Calculated properties

When the (001) facet of Au2 Pd1 (I4/mmm) (slab thickness = 12.1 Å) is calculated with EAM (force field), the surface energy is 1.11 J/m2.

We ran PBEsol on a neutral vacant Al site (site 1 of 2) in Al2 Ga1 In1 O6 (R3) (40-atom supercell, referenced to the pure elements) and found that its formation energy is 12.12 eV.

When the (110) surface of L10 FePd (P4/mmm) (5.7 Å film) is calculated with MEAM (force field), the surface energy is 2.07 J/m2.

We ran PBE on Zn replacing Co (4-fold site) in Co3 S4 (I41/amd) (sublattice concentration 1/12) and found that its substitution energy is -0.16 eV.

When the (001) surface of γ-SnF2 (P41212) (8.2 Å film) is calculated with HSE06, the electron affinity is 1.77 eV.

When Be4 S3 Se1 (P-43m) is calculated with optB88-vdW, the volume is 15.0 Å³/atom.

We ran PBEsol on a neutral W vacancy in WMo3N4 (P-3m1) (32-atom cell) and found that its mean outward shift of the defect site's first shell of neighbours is 0.001 Å and its largest shift of a host atom is 0.103 Å.

When Hf3Zr3CN5 (P31m) is calculated with PET-MAD-S 1.6 (machine-learned potential), the bulk modulus is 240 GPa.